Calculated properties

ωB97X-D3(BJ) predicts that gaseous MoCl3(OiPr)⁺ (doublet, cation of: trichloro(isopropoxo)molybdenum) has a length of the shortest bond between central Mo and ligand Cl of 2.173 Å, a longest centre–ligand distance r_max(Mo–Cl) of 2.185 Å, a R_Mo–O of 1.741 Å, a Cl-Mo-Cl bond angle (min.) of 102 °, a largest Cl–Mo–Cl bond angle of 110 ° and a smallest angle subtended at molybdenum by its chlorine and oxygen neighbours of 106 °.
ωB97X-D3(BJ) gives gaseous MoCl2(PMe3)⁻ (sextet, anion of: dichloro(trimethylphosphine)molybdenum) (remark: a ground state's spin is unsure) a length of the shortest bond between central Mo and ligand Cl of 2.431 Å, a longest centre–ligand distance r_max(Mo–Cl) of 2.596 Å, a R_Mo–P of 2.473 Å, a ∠Cl–Mo–Cl of 104 °, a smallest angle subtended at molybdenum by its chlorine and phosphorus neighbours of 82 ° and a widest Cl–Mo–P angle of 174 °.
PBE0-D3(BJ) predicts that gaseous MoCl5(NH2) has a shortest centre–ligand Mo–Cl bond length of 2.280 Å, a longest Mo-Cl bond length, centre to ligand of 2.303 Å, a d(Mo-N), centre to ligand of 1.928 Å, an intrinsic atomic orbital partial charge on the central molybdenum of 1.33 e and an atoms-in-molecules (AIM) charge of the central Mo atom of 2.35 e.
ωB97X-D3(BJ) predicts that gaseous MoCl4(NH2)⁺ (singlet, cation of: amidotetrachloromolybdenum) has a length of the shortest bond between central Mo and ligand Cl of 2.177 Å, a longest centre–ligand distance r_max(Mo–Cl) of 2.219 Å, a R_Mo–N of 1.889 Å, a Cl-Mo-Cl bond angle (min.) of 94 °, a largest Cl–Mo–Cl bond angle of 164 ° and a smallest angle subtended at molybdenum by its chlorine and nitrogen neighbours of 82 °.
PBE0-D3(BJ) gives gaseous MoCl2(OH)3 a shortest centre–ligand Mo–Cl bond length of 2.271 Å, a longest Mo-Cl bond length, centre to ligand of 2.407 Å, a shortest centre–ligand Mo–O bond length of 1.841 Å, a longest Mo-O bond length, centre to ligand of 1.856 Å, an intrinsic atomic orbital partial charge on the central molybdenum of 1.66 e and an atoms-in-molecules (AIM) charge of the central Mo atom of 2.49 e.
ωB97X-D3(BJ) gives gaseous MoCl3(OtBu)⁺ (doublet, cation of: (tert-butoxo)trichloromolybdenum) a length of the shortest bond between central Mo and ligand Cl of 2.176 Å, a longest centre–ligand distance r_max(Mo–Cl) of 2.189 Å, a R_Mo–O of 1.732 Å, a Cl-Mo-Cl bond angle (min.) of 102 °, a largest Cl–Mo–Cl bond angle of 110 ° and a smallest angle subtended at molybdenum by its chlorine and oxygen neighbours of 106 °.
ωB97X-D3(BJ) predicts that gaseous MoCl3(OMe)⁻ (quartet, anion of: trichloro(methoxo)molybdenum) has a length of the shortest bond between central Mo and ligand Cl of 2.328 Å, a longest centre–ligand distance r_max(Mo–Cl) of 2.403 Å, a R_Mo–O of 1.898 Å, a Cl-Mo-Cl bond angle (min.) of 98 °, a largest Cl–Mo–Cl bond angle of 147 ° and a smallest angle subtended at molybdenum by its chlorine and oxygen neighbours of 95 °.
ωB97X-D3(BJ) gives gaseous MoCl5(NHMe2)⁻ (triplet, anion of: pentachloro(dimethylamine)molybdenum) a length of the shortest bond between central Mo and ligand Cl of 2.287 Å, a longest centre–ligand distance r_max(Mo–Cl) of 2.394 Å, a R_Mo–N of 2.307 Å, a Cl-Mo-Cl bond angle (min.) of 87 °, a largest Cl–Mo–Cl bond angle of 176 ° and a smallest angle subtended at molybdenum by its chlorine and nitrogen neighbours of 78 °.
ωB97X-D3(BJ) predicts that gaseous MoCl2(OEt)⁻ (quintet, anion of: dichloro(ethoxo)molybdenum) has a length of the shortest bond between central Mo and ligand Cl of 2.415 Å, a longest centre–ligand distance r_max(Mo–Cl) of 2.422 Å, a R_Mo–O of 1.969 Å, a ∠Cl–Mo–Cl of 147 °, a smallest angle subtended at molybdenum by its chlorine and oxygen neighbours of 97 ° and a widest Cl–Mo–O angle of 116 °.
PBE0-D3(BJ) gives gaseous MoCl3(NMe2)2 a shortest centre–ligand Mo–Cl bond length of 2.322 Å, a longest Mo-Cl bond length, centre to ligand of 2.357 Å, a d(Mo-N), centre to ligand of 1.887 Å, an intrinsic atomic orbital partial charge on the central molybdenum of 1.29 e and an atoms-in-molecules (AIM) charge of the central Mo atom of 2.12 e.
ωB97X-D3(BJ) gives gaseous MoCl5(NCO)⁺ (doublet, rearranged, cation of: pentachloro(isocyanato)molybdenum) a shortest Mo–Cl distance of 2.181 Å and a R_Mo–N of 1.847 Å.